DFT results

Na4WO5 [P-1]
functional: TASK
calculated offset of the lowest direct gap above the band gap from the TASK meta-GGA: 0.01 eV

CaMgZnP2 [P3m1]
functional: TASK
calculated offset of the lowest direct gap above the band gap from the TASK meta-GGA: 0.45 eV

fersmite (CaNb$_{2}$O$_{6}$)
functional: TASK
calculated offset of the lowest direct gap above the band gap from the TASK meta-GGA: 0.09 eV

pyrochlore La2Hf2O7 [Fd-3m]
functional: TASK
calculated offset of the lowest direct gap above the band gap from the TASK meta-GGA: 0.07 eV

HgGa$_{4}$Sb$_{4}$Te [#160]
functional: TASK
calculated offset of the lowest direct gap above the band gap from the TASK meta-GGA: 0.00 eV

Ba$_{3}$ZnO$_{4}$ (barium zinc oxide) [#11]
functional: TASK
calculated offset of the lowest direct gap above the band gap from the TASK meta-GGA: 0.03 eV

argyrodite Ag$_{8}$GeS$_{6}$
functional: TASK
calculated offset of the lowest direct gap above the band gap from the TASK meta-GGA: 0.00 eV

chalcopyrite ZnSnP$_{2}$
functional: TASK
calculated offset of the lowest direct gap above the band gap from the TASK meta-GGA: 0.00 eV

ZrSeS2 [P21/m]
functional: TASK
calculated offset of the lowest direct gap above the band gap from the TASK meta-GGA: 0.06 eV

SrSn3S4 [Pm]
functional: TASK
calculated offset of the lowest direct gap above the band gap from the TASK meta-GGA: 0.00 eV

chalcopyrite ZnSiAs$_{2}$
functional: TASK
calculated offset of the lowest direct gap above the band gap from the TASK meta-GGA: 0.00 eV

Rb$_{2}$GeP$_{2}$ [#72]
functional: TASK
calculated offset of the lowest direct gap above the band gap from the TASK meta-GGA: 0.32 eV

ordered Sc$_{0.25}$Ga$_{0.75}$N [#8]
functional: TASK
calculated offset of the lowest direct gap above the band gap from the TASK meta-GGA: 0.09 eV

Ga$_{2}$Te$_{3}$ (gallium telluride) [#9]
functional: TASK
calculated offset of the lowest direct gap above the band gap from the TASK meta-GGA: 0.22 eV

Ga$_{3}$O$_{3}$(AsO$_{4}$) [#160]
functional: TASK
calculated offset of the lowest direct gap above the band gap from the TASK meta-GGA: 0.08 eV

K$_{2}$WO$_{4}$ (potassium tungsten oxide) [#12]
functional: TASK
calculated offset of the lowest direct gap above the band gap from the TASK meta-GGA: 0.14 eV

Ag4HgGe2S7 [Cc]
functional: TASK
calculated offset of the lowest direct gap above the band gap from the TASK meta-GGA: 0.07 eV

Mg$_{2}$Ga$_{2}$Se$_{5}$ (magnesium gallium selenide) [#164]
functional: TASK
calculated offset of the lowest direct gap above the band gap from the TASK meta-GGA: 0.00 eV

Sr$_{6}$Y$_{2}$Al$_{4}$O$_{15}$ (strontium yttrium aluminum oxide) [#5]
functional: TASK
calculated offset of the lowest direct gap above the band gap from the TASK meta-GGA: 0.06 eV

chalcopyrite CuAlSe$_{2}$ [#122]
functional: TASK
calculated offset of the lowest direct gap above the band gap from the TASK meta-GGA: 0.00 eV

Ca$_{3}$Si$_{9}$B$_{36}$C [#160]
functional: TASK
calculated offset of the lowest direct gap above the band gap from the TASK meta-GGA: 0.26 eV

In$_{2}$AlN$_{3}$ (indium aluminum nitride) [#36]
functional: TASK
calculated offset of the lowest direct gap above the band gap from the TASK meta-GGA: 0.00 eV

CaZn2N2 [P-3m1]
functional: TASK
calculated offset of the lowest direct gap above the band gap from the TASK meta-GGA: 0.00 eV

ruarsite (RuAsS) [P21/c]
functional: TASK
calculated offset of the lowest direct gap above the band gap from the TASK meta-GGA: 0.33 eV